DFT results

HSE06 on r2SCAN geometries run on amorphous InGaZnO4 (a-InGaZnO4), Zn atom (neighbours O at 1.94, 1.97 and 2.06 Å; nearest metal Zn at 3.19 Å; 1.72 Å from the defect) at an O vacancy (charge +2; the missing O was bonded to 3 In and 1 Zn; nearest metals Zn at 1.7 Å, In at 2.2 Å, In at 2.3 Å, Ga at 3.1 Å and Ga at 3.3 Å) (remark: such values missed their lab check; a learned potential made the glass; includes a lasting rearrangement of the glass) finished: ⁶⁷Zn quadrupole coupling C_Q (eQV_zz/h) = 40.4 MHz, asymmetry parameter of the nuclear quadrupole interaction = 0.62
r2SCAN meta-GGA run on amorphous In-Ga-Zn oxide (In:Ga:Zn = 3:1:2), Zn atom (bonded to 4 O; 2.88 Å from the defect) at an O vacancy holding two H (charge +2; as one H on metal and a hydroxyl; the missing O was bonded to 2 In, 1 Ga and 1 Zn; nearest metals In at 2.0 Å, In at 2.2 Å, Ga at 2.2 Å, Zn at 2.9 Å and Ga at 3.4 Å) (remark: such values missed their lab check; a learned potential made the glass) finished: ⁶⁷Zn quadrupole coupling C_Q (eQV_zz/h) = -29.7 MHz, asymmetry parameter of the nuclear quadrupole interaction = 0.86
HSE06 on r2SCAN geometries run on amorphous InZnO_x (In/Zn = 1/5), Zn atom (bonded to 4 O and 1 H; to 4 O without the defect; 1.91 Å from the defect) at interstitial H (charge -1; as H on metal; nearest metals Zn at 1.7 Å, Zn at 1.9 Å, Zn at 2.3 Å, Zn at 2.6 Å and Zn at 3.1 Å) (remark: such values missed their lab check; a learned potential made the glass; usually not the lowest form at this charge) finished: ⁶⁷Zn quadrupole coupling C_Q (eQV_zz/h) = -21.9 MHz
r2SCAN meta-GGA run on a-In–Ga–Zn–O with cation ratio In:Ga:Zn = 2:1:1, Zn atom (bonded to 3 O and 1 H; to 4 O without the defect; 1.85 Å from the defect) at an O vacancy holding one H (charge +1; as H on metal; the missing O was bonded to 1 Ga and 2 Zn; nearest metals Ga at 1.9 Å, Zn at 2.0 Å, Zn at 2.8 Å, Zn at 3.0 Å and Zn at 3.3 Å) (remark: such values missed their lab check; a learned potential made the glass; the sign means little, as η is near 1) finished: ⁶⁷Zn quadrupole coupling C_Q (eQV_zz/h) = 29.3 MHz, asymmetry parameter of the nuclear quadrupole interaction = 0.97
LAK on r2SCAN geometries run on a-In–Ga–Zn–O with cation ratio In:Ga:Zn = 4:2:3, Zn atom (bonded to 4 O; 3.61 Å from the defect) at an O vacancy (charge 0; the missing O was bonded to 2 In and 1 Ga; nearest metals Ga at 1.6 Å, In at 1.8 Å, In at 1.9 Å, In at 3.1 Å and Ga at 3.3 Å) (remark: such values missed their lab check; a learned potential made the glass) finished: ⁶⁷Zn quadrupole coupling C_Q (eQV_zz/h) = -18.8 MHz
HSE06 on r2SCAN geometries run on a-In–Ga–Zn–O with cation ratio In:Ga:Zn = 1:3:6, Zn atom (bonded to 4 O; 3.62 Å from the defect) at interstitial H (charge -1; as H on metal; nearest metals Ga at 1.6 Å, Zn at 2.1 Å, In at 2.7 Å, Zn at 3.2 Å and Ga at 3.3 Å) (remark: such values missed their lab check; a learned potential made the glass; usually not the lowest form at this charge; includes a lasting rearrangement of the glass) finished: ⁶⁷Zn quadrupole coupling C_Q (eQV_zz/h) = 33.4 MHz
r2SCAN meta-GGA run on a-In–Ga–Zn–O with cation ratio In:Ga:Zn = 5:1:6, Zn atom (bonded to 4 O; 3.75 Å from the defect) at an O vacancy holding one H (charge +1; as H on metal; the missing O was bonded to 1 In, 1 Ga and 2 Zn; nearest metals Zn at 1.9 Å, In at 2.0 Å, Ga at 2.9 Å, Zn at 3.5 Å and Zn at 3.6 Å) (remark: such values missed their lab check; a learned potential made the glass; includes a lasting rearrangement of the glass) finished: ⁶⁷Zn quadrupole coupling C_Q (eQV_zz/h) = 18.4 MHz, asymmetry parameter of the nuclear quadrupole interaction = 0.42
HSE06 on r2SCAN geometries run on amorphous In-Ga-Zn oxide (In:Ga:Zn = 1:1:2), Zn atom (bonded to 4 O at 1.95 to 2.15 Å), defect-free, quenched sample 3 (remark: such values missed their lab check; a learned potential made the glass) finished: ⁶⁷Zn quadrupole coupling C_Q (eQV_zz/h) = 26.6 MHz